Relaxed structures from a DFT study of C on Si's site near the interface of SiO2 on 4H-SiC(11-20)

They can include metastable forms and reference structures, such as a clean host or a free molecule. Learned potentials proposed many of the starting structures, and made any amorphous part.

A periodic cell (C81H4O57Si105, charge -2), relaxed in r2SCAN:
247
Lattice="10.6618 0 0 0 10.0772 0 0.455 0.5969 26.1351" pbc="T T T"
C 8.092 2.138 0.527
Si 2.819 0.146 0.644
Si 7.93 0.232 0.65
C 2.838 2.063 0.612
Si 4.588 5.184 0.715
C 4.532 7.074 0.669
C 10.031 7.244 0.741
Si 6.305 7.768 0.656
Si 1.031 2.638 0.781
Si 6.343 2.717 0.777
C 0.939 4.537 0.783
C 6.34 4.6 0.841
Si 9.921 5.371 0.8
C 1.074 9.532 0.759
C 6.308 9.572 0.796
Si 1.147 7.691 0.888
Si 8.999 2.727 2.111
Si 5.456 0.142 2.205
Si 0.087 0.182 2.22
Si 3.712 2.668 2.203
C 3.68 4.557 2.248
C 7.249 7.124 2.239
Si 9.009 7.81 2.227
C 3.654 9.615 2.241
C 8.983 9.688 2.217
C 0.117 2.068 2.274
C 5.461 2.05 2.297
C 9.026 4.628 2.284
Si 1.911 5.174 2.288
Si 7.245 5.251 2.313
Si 3.707 7.721 2.254
C 1.962 7.045 2.379
C 8.129 2.101 3.742
Si 2.784 0.171 3.763
Si 8.106 0.202 3.753
C 2.786 2.067 3.765
Si 1.004 2.688 3.796
Si 6.347 2.694 3.793
C 1.011 4.573 3.83
C 6.346 4.586 3.836
Si 4.577 5.211 3.782
Si 9.9 5.227 3.805
C 4.6 7.109 3.793
C 9.9 7.129 3.794
Si 1.017 7.734 3.824
Si 6.373 7.76 3.771
C 1.008 9.622 3.783
C 6.335 9.636 3.824
Si 0.119 0.177 5.314
Si 5.458 0.178 5.325
C 0.121 2.07 5.345
C 5.456 2.075 5.349
Si 3.68 2.693 5.301
Si 9.007 2.703 5.292
C 3.681 4.585 5.334
C 9.014 4.592 5.349
Si 1.907 5.215 5.339
Si 7.237 5.224 5.342
C 7.245 7.116 5.337
Si 3.692 7.737 5.312
Si 9.013 7.749 5.318
C 3.676 9.625 5.326
C 9.004 9.638 5.323
C 1.912 7.111 5.362
Si 2.79 0.177 6.85
Si 8.119 0.183 6.851
C 2.788 2.073 6.859
C 8.12 2.079 6.86
Si 1.011 2.697 6.869
Si 6.343 2.699 6.868
C 1.018 4.586 6.889
C 6.349 4.588 6.89
Si 4.574 5.217 6.859
Si 9.904 5.221 6.866
C 4.578 7.112 6.862
C 9.908 7.118 6.872
Si 1.022 7.739 6.874
Si 6.354 7.742 6.856
C 1.012 9.627 6.873
C 6.343 9.628 6.885
C 5.453 2.075 8.423
C 10.783 2.077 8.428
Si 3.676 2.696 8.388
Si 9.007 2.701 8.394
C 3.686 4.585 8.412
C 9.018 4.589 8.413
Si 1.911 5.218 8.411
Si 7.242 5.22 8.407
C 1.915 7.114 8.418
C 7.246 7.114 8.406
Si 3.691 7.736 8.386
Si 9.021 7.741 8.396
C 3.678 9.624 8.405
C 9.009 9.63 8.405
Si 5.456 10.257 8.403
Si 10.785 10.259 8.402
C 2.783 2.069 9.93
C 8.116 2.076 9.947
Si 4.581 5.214 9.939
Si 9.913 5.219 9.934
C 4.588 7.108 9.922
C 9.919 7.115 9.942
Si 1.029 7.74 9.942
Si 6.364 7.738 9.93
Si 2.787 10.252 9.933
Si 8.12 10.257 9.934
Si 1.009 2.7 9.963
Si 6.339 2.698 9.954
C 1.026 4.588 9.964
C 6.357 4.587 9.958
C 1.009 9.632 9.956
C 6.342 9.628 9.952
Si 3.702 7.722 11.444
C 5.441 2.077 11.507
C 10.77 2.091 11.536
Si 3.664 2.69 11.454
Si 9 2.701 11.477
C 3.694 4.572 11.486
C 9.033 4.59 11.477
Si 1.927 5.219 11.493
Si 7.255 5.217 11.48
C 1.927 7.114 11.479
C 7.279 7.114 11.466
Si 9.049 7.745 11.474
C 3.675 9.613 11.479
C 9.005 9.632 11.479
Si 5.441 10.261 11.477
Si 10.78 10.268 11.492
C 2.733 2.046 12.942
C 4.65 7.045 12.92
C 8.082 2.058 13.016
C 6.377 4.58 13.043
Si 4.596 5.168 13.027
Si 9.949 5.242 12.987
C 9.952 7.125 13.025
Si 6.385 7.748 12.972
Si 1.072 7.753 13.025
C 0.997 9.63 13.035
C 6.306 9.639 13.013
Si 2.764 10.243 13.008
Si 8.084 10.237 13.008
Si 1.015 2.734 13.084
Si 6.328 2.697 13.057
C 1.08 4.631 13.072
Si 3.858 7.69 14.413
Si 3.566 2.604 14.464
Si 8.971 2.742 14.46
C 9.036 4.622 14.498
Si 7.284 5.31 14.517
C 2.077 7.215 14.543
C 7.26 7.17 14.524
Si 9.019 7.712 14.549
C 3.721 9.532 14.495
C 8.987 9.568 14.494
Si 10.698 10.224 14.539
C 5.354 2.047 14.586
C 10.714 2.045 14.613
C 3.726 4.507 14.624
Si 1.992 5.335 14.62
Si 5.448 10.23 14.598
H 8.495 9.943 15.398
H 2.873 2.091 15.661
O 0.958 5.065 15.848
O 4.755 7.273 15.754
O 3.058 9.492 15.821
O 5.477 2.694 15.901
O 6.438 5.013 15.883
Si 10.012 5.322 15.936
O 9.7 6.933 15.875
O 0.561 9.463 15.89
O 6.194 9.477 15.859
O 0.321 2.44 16.024
O 8.434 2.355 15.978
Si 4.994 4.284 16.028
Si 6.292 7.829 15.997
Si 1.792 8.409 15.971
Si 9.66 2.814 16.971
O 9.59 4.437 17.238
O 1.713 7.573 17.335
O 6.934 7.496 17.448
O 4.391 4.59 17.477
O 9.635 2.067 18.358
Si 1.785 7.765 18.937
Si 7.172 8.137 18.939
Si 4.61 4.233 19.04
O 8.634 8.856 18.96
O 3.365 8.001 19.209
O 5.875 9.093 19.157
O 4.11 2.74 19.305
O 0.68 8.901 19.285
O 6.173 4.325 19.407
O 3.676 10.391 19.686
O 1.43 6.441 19.801
O 3.746 5.243 19.926
Si 4.431 9.01 19.888
Si 9.327 2.091 19.952
Si 9.892 9.179 19.966
O 7.787 2.45 20.213
O 7.168 7.092 20.154
Si 3.374 1.735 20.318
O 1.791 2.027 20.3
O 9.772 0.632 20.423
O 10.207 3.19 20.722
Si 6.934 3.717 20.723
Si 2.465 5.676 20.804
O 7.806 4.918 21.341
O 9.837 8.322 21.322
Si 1.008 2.97 21.356
O 1.72 4.415 21.446
O 4.633 8.612 21.435
Si 7.17 6.373 21.615
O 5.827 3.348 21.812
O 3.839 1.789 21.85
O 3.008 6.62 21.993
O 5.646 6.322 22.167
O 6.144 0.864 22.441
Si 4.404 7.335 22.414
O 8.015 9.76 22.477
Si 5.184 2.166 22.689
O 8.06 7.128 22.719
Si 8.993 8.44 22.702
O 1.004 2.28 22.816
C 6.879 10.075 23.138
O 7.968 2.167 23.8
O 4.324 7.822 23.927
O 10.051 8.434 23.913
O 4.654 2.699 24.109
O 10.092 3.865 24.067
O 6.501 9.521 24.124
Si 0.863 3.145 24.191
O 2.323 3.917 24.319
O 7.6 4.711 24.4
Si 8.584 3.336 24.598
Si 3.726 3.568 25.134
Si 3.959 8.35 25.404
Si 10.231 9.033 25.418
O 4.365 5.027 25.528
Si 7.775 5.844 25.549
O 7.464 7.454 25.544
O 0.926 9.979 25.542
O 3.88 9.99 25.487
O 9.05 10.094 25.54
O 0.77 2.465 25.655
O 9.387 5.692 25.705
O 2.453 7.76 25.714
H 6.01 2.889 25.764
H 1.929 5.521 26.047

A periodic cell (C81H4O57Si105, charge +1, net moment 1 μB), relaxed in r2SCAN:
247
Lattice="10.6618 0 0 0 10.0772 0 0.455 0.5969 26.1351" pbc="T T T"
C 8.069 2.088 0.485
Si 2.794 0.14 0.632
C 2.819 2.055 0.595
C 4.524 7.052 0.645
Si 8.06 0.205 0.713
Si 4.557 5.165 0.715
C 10.02 7.2 0.713
Si 6.318 7.583 0.655
C 6.282 9.503 0.663
Si 1.018 2.625 0.769
Si 6.295 2.715 0.766
C 0.927 4.518 0.764
C 6.328 4.581 0.822
Si 9.911 5.329 0.775
C 1.058 9.505 0.754
Si 1.151 7.656 0.871
Si 9.011 2.719 2.14
Si 0.102 0.161 2.225
Si 3.683 2.656 2.198
C 3.671 4.539 2.234
C 7.248 7.097 2.219
Si 3.702 7.697 2.25
Si 9.021 7.755 2.227
C 3.664 9.601 2.205
C 8.972 9.648 2.217
Si 5.436 0.153 2.267
C 0.105 2.045 2.253
C 5.452 2.03 2.265
C 9.015 4.607 2.258
Si 1.898 5.153 2.284
Si 7.237 5.214 2.315
C 1.961 7.025 2.355
C 2.779 2.049 3.743
C 8.12 2.079 3.713
Si 2.78 0.157 3.76
Si 8.11 0.185 3.774
Si 0.998 2.673 3.797
Si 6.34 2.681 3.794
C 1.004 4.554 3.811
C 6.337 4.566 3.815
Si 4.564 5.191 3.785
Si 9.898 5.204 3.805
C 4.594 7.089 3.773
C 9.896 7.107 3.772
Si 1.018 7.71 3.819
Si 6.361 7.721 3.778
C 1.003 9.6 3.761
C 6.343 9.604 3.779
Si 0.119 0.163 5.317
Si 5.448 0.162 5.321
C 0.116 2.053 5.324
C 5.451 2.055 5.32
Si 3.671 2.678 5.301
Si 9.007 2.689 5.296
C 3.674 4.568 5.317
C 9.007 4.575 5.327
Si 1.9 5.198 5.34
Si 7.231 5.203 5.343
C 1.905 7.094 5.341
C 7.24 7.097 5.313
Si 3.683 7.718 5.313
Si 9.01 7.728 5.318
C 3.671 9.607 5.299
C 9.002 9.619 5.303
Si 2.784 0.165 6.848
Si 8.115 0.17 6.85
C 2.784 2.059 6.838
C 8.115 2.064 6.836
C 4.572 7.098 6.843
Si 1.007 2.684 6.868
Si 6.338 2.685 6.864
C 1.012 4.572 6.871
C 6.342 4.573 6.869
Si 4.567 5.203 6.86
Si 9.899 5.207 6.864
C 9.902 7.103 6.85
Si 1.016 7.724 6.871
Si 6.346 7.724 6.852
C 1.008 9.613 6.853
C 6.339 9.612 6.851
C 5.449 2.063 8.399
C 10.778 2.066 8.408
Si 3.671 2.686 8.384
Si 9.003 2.691 8.389
C 3.68 4.574 8.395
C 9.011 4.578 8.393
Si 1.905 5.207 8.409
Si 7.236 5.209 8.403
C 1.908 7.103 8.399
C 7.24 7.103 8.383
Si 3.683 7.725 8.382
Si 9.014 7.73 8.391
C 3.673 9.613 8.383
C 9.004 9.618 8.384
Si 5.449 10.246 8.393
Si 10.78 10.249 8.398
C 2.778 2.061 9.912
C 8.111 2.068 9.926
Si 6.335 2.69 9.945
C 1.02 4.58 9.948
C 6.351 4.579 9.94
Si 4.575 5.207 9.935
Si 9.908 5.212 9.927
C 4.581 7.1 9.904
C 9.913 7.107 9.922
Si 1.022 7.733 9.935
Si 6.356 7.73 9.919
C 1.003 9.624 9.937
C 6.336 9.62 9.927
Si 2.781 10.245 9.925
Si 8.113 10.25 9.925
Si 1.004 2.693 9.956
Si 3.659 2.686 11.445
C 7.271 7.109 11.444
Si 3.695 7.718 11.434
C 5.435 2.072 11.488
C 10.765 2.087 11.518
Si 8.995 2.697 11.465
C 3.688 4.568 11.473
C 9.026 4.585 11.46
Si 1.922 5.216 11.486
Si 7.249 5.213 11.471
C 1.92 7.109 11.463
Si 9.042 7.741 11.462
C 3.669 9.609 11.461
C 8.999 9.628 11.459
Si 5.433 10.258 11.463
Si 10.774 10.264 11.482
C 2.729 2.045 12.928
C 4.642 7.043 12.905
C 8.074 2.056 12.995
Si 6.322 2.697 13.044
C 6.37 4.579 13.028
Si 4.59 5.167 13.02
Si 9.944 5.241 12.974
C 9.946 7.123 13.006
Si 6.376 7.748 12.953
Si 1.065 7.753 13.014
C 0.991 9.629 13.019
C 6.298 9.638 12.992
Si 2.757 10.242 12.996
Si 8.076 10.236 12.991
Si 1.011 2.734 13.07
C 1.075 4.631 13.06
Si 8.963 2.743 14.437
Si 3.851 7.691 14.401
Si 3.559 2.605 14.456
C 9.031 4.624 14.483
Si 7.281 5.311 14.502
C 2.068 7.218 14.533
C 7.256 7.171 14.499
Si 9.014 7.716 14.529
C 3.716 9.533 14.482
C 8.98 9.57 14.474
Si 10.689 10.228 14.522
C 10.708 2.047 14.592
C 5.348 2.052 14.574
C 3.72 4.509 14.62
Si 1.985 5.338 14.613
Si 5.441 10.236 14.58
H 8.485 9.946 15.377
H 2.863 2.087 15.65
O 4.753 7.275 15.742
O 0.951 5.073 15.842
O 3.054 9.495 15.809
O 6.193 9.484 15.838
O 5.475 2.699 15.891
O 6.439 5.021 15.873
Si 10.006 5.334 15.918
O 9.692 6.944 15.86
O 0.551 9.476 15.879
O 0.318 2.45 16.002
O 8.426 2.358 15.959
Si 4.998 4.289 16.013
Si 6.289 7.838 15.957
Si 1.781 8.422 15.951
Si 9.656 2.835 16.929
O 9.58 4.45 17.225
O 1.688 7.609 17.337
O 6.949 7.527 17.416
O 4.431 4.602 17.49
O 9.628 2.096 18.334
Si 1.771 7.796 18.926
Si 7.178 8.223 18.862
O 8.634 8.964 18.923
Si 4.66 4.283 19.043
O 5.869 9.162 19.1
O 3.364 7.984 19.217
O 4.375 2.731 19.343
O 0.687 8.954 19.316
O 6.198 4.512 19.493
O 3.617 10.401 19.587
O 1.407 6.485 19.815
Si 4.422 9.044 19.814
Si 9.374 2.185 19.911
Si 9.886 9.277 19.921
O 3.69 5.178 19.951
O 7.195 7.207 20.111
Si 3.507 1.751 20.252
O 1.969 2.207 20.286
O 7.86 2.601 20.292
O 9.747 0.719 20.443
O 10.3 3.247 20.683
Si 6.999 3.884 20.749
Si 2.453 5.741 20.813
Si 1.095 3.06 21.328
O 9.764 8.465 21.32
O 7.845 5.086 21.42
O 4.657 8.719 21.388
O 1.704 4.53 21.563
Si 7.149 6.54 21.57
O 4.056 1.649 21.783
O 5.982 3.398 21.91
O 3.015 6.724 21.973
O 5.63 6.397 22.11
Si 4.412 7.442 22.356
Si 5.198 2.269 22.703
O 7.906 7.416 22.712
Si 9.026 8.557 22.727
O 1.076 2.28 22.763
O 6.333 1.016 22.922
O 8.265 10.062 22.894
C 7.576 1.004 23.243
O 8.138 1.997 23.803
O 4.415 7.93 23.89
O 10.077 8.392 23.924
O 10.059 3.707 24.003
O 4.596 2.767 24.086
Si 0.902 3.094 24.151
O 2.287 3.951 24.328
O 7.599 4.525 24.416
Si 8.683 3.323 24.77
Si 3.682 3.601 25.143
Si 3.948 8.343 25.37
Si 10.247 8.987 25.421
O 4.344 5.047 25.513
Si 7.753 5.759 25.517
O 7.446 7.378 25.462
O 0.898 9.978 25.54
O 3.867 9.983 25.481
O 9.028 10.049 25.548
O 0.755 2.45 25.63
O 6.346 0.587 25.664
H 5.976 2.961 25.726
O 9.369 5.573 25.669
O 2.449 7.75 25.674
H 1.914 5.508 26.029

A periodic cell (C81H4O57Si105, charge -1, net moment 1 μB), relaxed in r2SCAN:
247
Lattice="10.6618 0 0 0 10.0772 0 0.455 0.5969 26.1351" pbc="T T T"
C 8.077 2.094 0.542
C 6.435 9.526 0.507
Si 2.809 0.139 0.624
C 2.82 2.062 0.59
C 4.554 7.062 0.641
Si 6.342 7.621 0.612
Si 8.122 0.209 0.716
Si 4.568 5.176 0.709
C 10.048 7.21 0.726
C 1.095 9.493 0.737
Si 1.02 2.622 0.783
Si 6.31 2.711 0.786
C 0.932 4.518 0.774
C 6.334 4.576 0.809
Si 9.918 5.338 0.765
Si 1.178 7.649 0.882
Si 5.458 0.125 2.124
Si 9.017 2.724 2.138
Si 0.123 0.161 2.206
Si 3.693 2.657 2.189
C 3.685 4.542 2.232
C 7.261 7.113 2.19
Si 3.73 7.705 2.241
Si 9.039 7.765 2.224
C 3.685 9.603 2.181
C 9.002 9.651 2.234
C 0.114 2.045 2.265
C 5.455 2.019 2.263
C 9.024 4.617 2.253
Si 1.91 5.153 2.285
Si 7.244 5.226 2.295
C 1.984 7.022 2.366
Si 2.803 0.158 3.733
C 2.792 2.051 3.741
C 8.134 2.084 3.718
Si 6.373 7.735 3.742
C 1.027 9.602 3.745
C 6.356 9.615 3.708
Si 8.123 0.19 3.766
Si 1.011 2.672 3.795
Si 6.351 2.676 3.782
C 1.014 4.554 3.813
C 6.35 4.57 3.802
Si 4.577 5.196 3.776
Si 9.907 5.21 3.796
C 4.608 7.093 3.768
C 9.908 7.109 3.772
Si 1.031 7.715 3.819
Si 0.134 0.155 5.3
Si 5.469 0.168 5.276
C 0.129 2.051 5.326
C 5.465 2.06 5.314
Si 3.687 2.68 5.291
Si 9.017 2.691 5.291
C 3.689 4.569 5.312
C 9.018 4.578 5.324
Si 1.913 5.202 5.334
Si 7.24 5.209 5.327
C 1.918 7.095 5.341
C 7.247 7.106 5.297
Si 3.695 7.722 5.301
Si 9.022 7.734 5.31
C 3.689 9.611 5.285
C 9.015 9.622 5.298
Si 2.801 0.167 6.836
Si 8.126 0.17 6.832
C 2.798 2.061 6.834
C 8.127 2.066 6.837
Si 4.578 5.208 6.85
C 4.58 7.101 6.837
C 9.908 7.105 6.85
Si 6.355 7.731 6.837
C 1.022 9.615 6.846
C 6.35 9.616 6.824
Si 1.02 2.685 6.861
Si 6.35 2.686 6.853
C 1.025 4.574 6.868
C 6.353 4.576 6.863
Si 9.911 5.21 6.855
Si 1.024 7.73 6.859
C 5.461 2.062 8.394
C 10.79 2.068 8.405
Si 3.683 2.686 8.376
Si 9.015 2.692 8.381
C 3.691 4.576 8.392
C 9.024 4.58 8.39
Si 1.915 5.21 8.401
Si 7.247 5.213 8.393
C 1.914 7.106 8.398
C 7.245 7.106 8.376
Si 3.694 7.73 8.374
Si 9.02 7.733 8.382
C 3.684 9.615 8.378
C 9.014 9.622 8.381
Si 5.46 10.241 8.371
Si 10.794 10.252 8.388
C 2.789 2.061 9.909
C 8.121 2.071 9.925
Si 1.015 2.694 9.947
Si 6.345 2.691 9.936
C 1.03 4.582 9.947
C 6.362 4.58 9.935
Si 4.585 5.208 9.927
Si 9.915 5.216 9.919
C 4.586 7.101 9.904
C 9.918 7.11 9.92
Si 1.03 7.736 9.931
Si 6.36 7.735 9.906
C 1.013 9.625 9.932
C 6.345 9.623 9.921
Si 2.792 10.243 9.915
Si 8.124 10.252 9.918
Si 3.67 2.686 11.438
C 7.274 7.112 11.443
Si 3.699 7.721 11.431
C 5.446 2.074 11.485
C 10.774 2.087 11.513
Si 9.004 2.698 11.461
C 3.697 4.569 11.47
C 9.035 4.586 11.459
Si 1.93 5.219 11.481
Si 7.256 5.216 11.463
C 1.925 7.111 11.467
Si 9.046 7.745 11.457
C 3.677 9.61 11.466
C 9.006 9.63 11.458
Si 5.442 10.26 11.46
Si 10.781 10.263 11.471
C 2.738 2.045 12.924
C 4.643 7.047 12.912
C 8.082 2.056 12.998
Si 6.329 2.696 13.04
C 6.377 4.58 13.027
Si 4.595 5.17 13.014
Si 9.95 5.241 12.97
C 9.95 7.124 13.006
Si 6.382 7.749 12.953
Si 1.07 7.755 13.016
C 0.998 9.63 13.014
C 6.305 9.637 12.995
Si 2.767 10.242 13
Si 8.083 10.234 12.988
Si 1.019 2.736 13.059
C 1.083 4.633 13.059
Si 3.567 2.604 14.448
Si 8.973 2.745 14.439
Si 3.853 7.693 14.411
C 9.036 4.626 14.483
Si 7.284 5.311 14.502
C 7.258 7.171 14.506
Si 9.016 7.719 14.524
C 3.716 9.534 14.5
C 8.988 9.573 14.474
Si 10.696 10.234 14.51
C 5.355 2.047 14.569
C 10.718 2.053 14.58
C 3.726 4.508 14.615
Si 1.992 5.338 14.608
C 2.069 7.222 14.553
Si 5.446 10.232 14.581
H 8.498 9.95 15.379
H 2.875 2.087 15.646
O 4.758 7.271 15.75
O 0.958 5.079 15.841
O 3.066 9.478 15.841
O 6.198 9.479 15.844
O 5.482 2.696 15.889
O 6.439 5.018 15.874
Si 10.012 5.339 15.913
O 9.698 6.948 15.857
O 0.563 9.502 15.873
O 8.458 2.357 15.971
O 0.346 2.46 15.983
Si 4.997 4.284 16.011
Si 6.295 7.833 15.972
Si 1.772 8.428 15.982
Si 9.697 2.838 16.93
O 9.595 4.455 17.221
O 6.949 7.51 17.432
O 1.593 7.661 17.389
O 4.401 4.587 17.476
O 9.734 2.11 18.335
Si 7.114 8.172 18.913
Si 4.591 4.267 19.039
Si 1.637 7.768 18.996
O 8.522 8.99 19.006
O 5.761 9.05 19.099
O 4.231 2.736 19.341
O 3.221 7.983 19.294
O 6.126 4.456 19.487
O 0.519 8.847 19.48
O 3.594 10.394 19.596
O 1.323 6.408 19.831
Si 9.374 2.205 19.899
O 3.649 5.218 19.914
Si 4.332 9.008 19.851
O 7.833 2.589 20.129
Si 9.731 9.283 20.069
O 7.168 7.145 20.152
Si 3.423 1.731 20.285
O 1.865 2.128 20.297
O 9.736 0.76 20.461
O 10.254 3.269 20.724
Si 6.937 3.784 20.721
Si 2.412 5.708 20.819
Si 1.048 3.017 21.36
O 7.779 4.976 21.402
O 4.596 8.683 21.412
O 9.444 8.616 21.498
O 1.726 4.462 21.562
Si 7.115 6.434 21.603
O 3.943 1.648 21.81
O 5.955 3.226 21.856
O 2.963 6.692 21.983
O 5.568 6.335 22.09
Si 4.372 7.394 22.37
Si 5.139 2.178 22.751
O 1.052 2.25 22.794
O 7.897 7.178 22.799
Si 8.776 8.526 22.964
O 6.061 0.9 23.142
O 7.81 9.71 23.497
O 4.401 7.881 23.898
C 7.117 0.717 24.01
O 7.936 1.851 23.99
O 4.526 2.884 24.045
O 9.954 3.553 24.028
O 10.026 8.325 23.977
Si 0.826 3.047 24.191
O 2.186 3.964 24.363
O 7.584 4.473 24.443
Si 8.561 3.158 24.781
Si 3.62 3.642 25.136
O 6.437 10.571 25.263
Si 3.961 8.332 25.379
Si 10.328 8.99 25.414
O 4.301 5.076 25.523
Si 7.78 5.73 25.497
O 7.458 7.355 25.453
O 1.046 9.896 25.476
O 3.875 9.97 25.477
O 9.398 5.598 25.645
O 9.278 10.194 25.574
O 0.745 2.408 25.674
O 2.482 7.704 25.704
H 5.998 2.877 25.755
H 1.919 5.508 26.042

A periodic cell (C81H4O57Si105, charge -1, net moment 1 μB), relaxed in r2SCAN:
247
Lattice="10.6618 0 0 0 10.0772 0 0.455 0.5969 26.1351" pbc="T T T"
C 8.11 2.148 0.533
Si 2.808 0.158 0.643
Si 8.027 0.267 0.643
C 2.837 2.069 0.608
Si 6.314 7.683 0.64
Si 4.585 5.174 0.707
C 4.538 7.072 0.659
C 10.038 7.245 0.732
Si 1.029 2.646 0.772
Si 6.356 2.715 0.774
C 0.943 4.543 0.776
C 6.342 4.593 0.827
Si 9.925 5.371 0.791
C 1.073 9.534 0.751
Si 1.154 7.692 0.881
C 6.391 9.525 0.884
Si 9.01 2.738 2.124
Si 0.097 0.192 2.216
Si 3.703 2.677 2.201
C 3.683 4.563 2.242
C 7.251 7.129 2.228
Si 9.023 7.804 2.221
C 3.655 9.621 2.233
C 8.979 9.69 2.213
Si 5.427 0.17 2.266
C 0.12 2.075 2.27
C 5.461 2.057 2.293
C 9.028 4.637 2.278
Si 1.911 5.177 2.284
Si 7.246 5.242 2.307
Si 3.709 7.718 2.253
C 1.968 7.05 2.371
C 8.132 2.107 3.741
Si 2.779 0.179 3.766
Si 8.117 0.213 3.761
C 2.788 2.073 3.76
Si 1.006 2.695 3.798
Si 6.351 2.701 3.799
C 1.014 4.579 3.824
C 6.348 4.592 3.828
Si 4.577 5.213 3.783
Si 9.903 5.231 3.806
C 4.602 7.112 3.787
C 9.902 7.135 3.785
Si 1.021 7.736 3.822
Si 6.373 7.751 3.775
C 1.006 9.625 3.773
C 6.344 9.634 3.812
Si 0.122 0.183 5.316
Si 5.456 0.185 5.331
C 0.124 2.075 5.34
C 5.458 2.079 5.343
Si 3.68 2.698 5.304
Si 9.011 2.709 5.299
C 3.683 4.589 5.328
C 9.016 4.597 5.344
Si 1.908 5.219 5.34
Si 7.24 5.225 5.344
C 7.247 7.12 5.329
Si 3.692 7.739 5.315
Si 9.017 7.752 5.319
C 3.676 9.628 5.318
C 9.005 9.642 5.316
C 1.913 7.115 5.355
Si 2.79 0.181 6.853
Si 8.122 0.188 6.853
C 2.79 2.077 6.854
C 8.122 2.083 6.856
Si 1.013 2.701 6.871
Si 6.345 2.703 6.871
C 1.02 4.59 6.884
C 6.35 4.592 6.884
Si 4.575 5.22 6.862
Si 9.906 5.225 6.868
C 4.579 7.115 6.857
C 9.908 7.122 6.866
Si 1.023 7.742 6.875
Si 6.355 7.743 6.857
C 1.013 9.631 6.866
C 6.345 9.63 6.873
C 5.455 2.078 8.417
C 10.785 2.08 8.423
Si 3.677 2.699 8.39
Si 9.009 2.704 8.397
C 3.687 4.588 8.407
C 9.019 4.593 8.408
Si 1.912 5.221 8.413
Si 7.243 5.223 8.409
C 1.915 7.117 8.412
C 7.247 7.117 8.399
Si 3.691 7.738 8.387
Si 9.021 7.744 8.397
C 3.679 9.627 8.398
C 9.01 9.633 8.399
Si 5.457 10.26 8.403
Si 10.786 10.263 8.403
C 2.784 2.071 9.925
C 8.117 2.079 9.943
Si 4.581 5.216 9.941
Si 9.913 5.222 9.935
C 4.588 7.11 9.917
C 9.919 7.117 9.937
Si 1.029 7.743 9.943
Si 6.363 7.74 9.93
C 6.343 9.63 9.944
Si 2.787 10.255 9.933
Si 8.12 10.26 9.934
Si 1.01 2.702 9.964
Si 6.341 2.7 9.955
C 1.027 4.59 9.96
C 6.357 4.589 9.954
C 1.009 9.635 9.95
Si 3.702 7.724 11.444
C 5.442 2.078 11.503
C 10.771 2.093 11.532
Si 3.665 2.692 11.454
Si 9.001 2.704 11.478
C 3.694 4.574 11.483
C 9.033 4.592 11.474
Si 1.927 5.221 11.493
Si 7.255 5.219 11.481
C 1.926 7.116 11.475
C 7.278 7.116 11.461
Si 9.048 7.747 11.474
C 3.675 9.615 11.475
C 9.005 9.634 11.474
Si 5.441 10.263 11.476
Si 10.78 10.27 11.492
C 2.734 2.047 12.938
C 4.649 7.046 12.917
C 8.082 2.059 13.013
C 6.377 4.582 13.04
Si 4.596 5.169 13.027
Si 9.948 5.243 12.988
C 9.951 7.126 13.022
Si 6.383 7.749 12.971
Si 1.071 7.755 13.025
C 0.996 9.632 13.031
C 6.305 9.64 13.009
Si 2.763 10.244 13.008
Si 8.083 10.239 13.007
Si 1.015 2.736 13.083
Si 6.329 2.699 13.057
C 1.08 4.633 13.07
Si 3.856 7.69 14.412
Si 3.566 2.605 14.463
Si 8.971 2.743 14.46
C 9.035 4.622 14.497
Si 7.284 5.31 14.517
C 2.074 7.216 14.542
C 7.258 7.171 14.521
Si 9.018 7.713 14.548
C 3.72 9.532 14.495
C 8.986 9.569 14.49
Si 10.696 10.226 14.537
C 5.354 2.048 14.585
C 10.715 2.046 14.61
C 3.725 4.508 14.621
Si 1.991 5.336 14.62
Si 5.447 10.231 14.598
H 8.493 9.945 15.395
H 2.869 2.089 15.657
O 0.957 5.065 15.847
O 4.753 7.271 15.751
O 3.057 9.49 15.821
O 5.474 2.695 15.9
O 6.435 5.014 15.882
Si 10.011 5.322 15.936
O 9.699 6.933 15.874
O 0.559 9.466 15.888
O 6.194 9.475 15.857
O 0.324 2.441 16.02
O 8.436 2.353 15.977
Si 4.991 4.286 16.026
Si 6.289 7.827 15.993
Si 1.788 8.41 15.972
Si 9.664 2.813 16.968
O 9.591 4.435 17.238
O 1.697 7.578 17.338
O 6.928 7.489 17.447
O 4.384 4.591 17.477
O 9.645 2.063 18.357
Si 1.769 7.764 18.94
Si 7.162 8.136 18.932
Si 4.595 4.232 19.037
O 8.623 8.857 18.957
O 5.863 9.089 19.15
O 3.352 7.988 19.213
O 4.12 2.729 19.303
O 0.667 8.901 19.301
O 6.153 4.337 19.42
O 3.653 10.381 19.681
O 1.412 6.445 19.812
Si 9.319 2.088 19.943
O 3.719 5.224 19.933
Si 4.418 9.004 19.876
Si 9.874 9.181 19.965
O 7.776 2.447 20.196
O 7.164 7.097 20.158
Si 3.365 1.731 20.304
O 1.786 2.045 20.289
O 9.747 0.631 20.436
O 10.19 3.185 20.73
Si 6.924 3.711 20.714
Si 2.446 5.677 20.811
Si 0.997 2.974 21.349
O 7.796 4.907 21.343
O 9.797 8.328 21.327
O 4.629 8.611 21.426
O 1.694 4.425 21.468
Si 7.162 6.364 21.607
O 3.828 1.776 21.843
O 5.843 3.316 21.825
O 3.001 6.617 22.005
O 5.639 6.315 22.168
Si 4.401 7.335 22.399
O 6.11 0.83 22.526
O 7.966 9.725 22.562
Si 5.161 2.153 22.687
O 8.049 7.101 22.733
Si 8.972 8.419 22.712
O 1.006 2.273 22.81
C 6.88 10.108 23.258
O 8.012 2.116 23.837
O 4.355 7.851 23.915
O 10.047 8.411 23.914
O 4.648 2.695 24.113
O 10.101 3.871 24.059
Si 0.869 3.142 24.176
O 2.32 3.925 24.317
O 6.551 9.657 24.318
O 7.602 4.676 24.391
Si 8.608 3.324 24.58
Si 3.718 3.57 25.123
Si 3.969 8.357 25.389
Si 10.249 9.023 25.401
O 4.37 5.023 25.52
Si 7.784 5.814 25.527
O 7.468 7.428 25.516
O 0.937 9.979 25.53
O 3.924 10.001 25.513
O 9.073 10.095 25.535
O 0.769 2.467 25.648
O 9.392 5.686 25.696
O 2.465 7.775 25.704
H 6.036 2.82 25.772
H 1.931 5.525 26.038
